DFT results

| Formula | Symmetry | Case | Theory | Formation energy from the elements [eV/atom] | experiment |
|---|---|---|---|---|---|
| NaOCN | P31 | - | DFT (PBE) | -0.90 | - |
| cesium cobalt fluoride CsCoF3 | P63/mmc | - | r²SCAN+U | -2.63 | - |
| Zr-Co-Ga compound ZrCoGa | P-62m | - | DFT (PBE) | -0.56 | - |
| thorium chromium hydride ThCrH8 | Amm2 | - | r2SCAN meta-GGA | -0.22 | - |
| PbSb(BF4)F6 | P1 | - | r²SCAN+rVV10 | -2.73 | - |
| SrAgTeF | P4/nmm | - | r²SCANh | -2.20 | - |
| alpha-PbF2 | - | spin polarisation off | r²SCAN+rVV10 | -2.60 | PbF2 (orthorhombic, Pnma): formation enthalpy = -664 kJ/mol |
| lithium iridium oxide Li4IrO4 | P2/m | - | r2SCAN meta-GGA | -1.61 | - |
| ScZrPt2 | Fm-3m | - | r2SCAN meta-GGA | -1.14 | - |
| Sr2BC2N2(CN) | R3m | - | r2SCAN meta-GGA | -0.39 | - |
| aluminum chromium oxide Al2CrO4 | Imma | - | r2SCAN meta-GGA | -2.76 | - |
| rubidium yttrium telluride RbYTe2 | P-3m1 | - | r²SCAN+rVV10 | -1.64 | - |